[r2SCAN+D4] AgAl [Fd-3m], (001) surface, 10.0 Å film (remark: doubtful): electronic density of states near the Fermi level (within about 0.2 eV) = 0.365 states/eV per atom
[r2SCAN] CoNi2 [Immm], (001) surface, 14.7 Å film: electronic density of states near the Fermi level (within about 0.2 eV) = 0.850 states/eV per atom, degree of spin polarisation around EF = -68.48 %, largest local spin magnetic moment μ_spin = 1.942 Bohr magnetons
[BEEF-vdW] Cr3GaC [Cmcm]: electronic density of states near the Fermi level (within about 0.2 eV) = 1.048 states/eV per atom, largest local spin magnetic moment μ_spin = 0.000 Bohr magnetons
[r2SCAN] Sr2Pd2Zn3 [C2/m], (010) surface, 10.3 Å film: electronic density of states near the Fermi level (within about 0.2 eV) = 0.421 states/eV per atom
[PBEsol] AgCuTeO [P4/nmm], (100) surface, 3.8 Å film (remark: doubtful): electronic density of states near the Fermi level (within about 0.2 eV) = 0.342 states/eV per atom
[HISS] Pd3Te2 [R32], (0001) surface, 7.9 Å film: electronic density of states near the Fermi level (within about 0.2 eV) = 0.576 states/eV per atom
[EV93] Sc5Ni4Zn [P4/mmm]: electronic density of states near the Fermi level (within about 0.2 eV) = 0.720 states/eV per atom
[PBEsol] Ti2WCu (110) [P4/mmm], 8.9 Å thick layer: electronic density of states near the Fermi level (within about 0.2 eV) = 1.055 states/eV per atom
[PBEsol] Mn3Pt (111) [Pm-3m], 4.1 Å thick layer: electronic density of states near the Fermi level (within about 0.2 eV) = 1.530 states/eV per atom, largest local spin magnetic moment μ_spin = 0.000 Bohr magnetons
[HSEsol] NbRh, thin (101)-oriented layer, thickness ~11 Å, Ta replacing the outermost Nb atoms: electronic density of states near the Fermi level (within about 0.2 eV) = 0.466 states/eV per atom
[PBEsol] MoRu3Ni2 [Amm2], (010) surface, 4.0 Å film: electronic density of states near the Fermi level (within about 0.2 eV) = 1.384 states/eV per atom, degree of spin polarisation around EF = -3.02 %, largest local spin magnetic moment μ_spin = 0.565 Bohr magnetons
[EV93] CaMg2Cu4 (101) [I4/mcm], 11.1 Å thick layer: electronic density of states near the Fermi level (within about 0.2 eV) = 0.420 states/eV per atom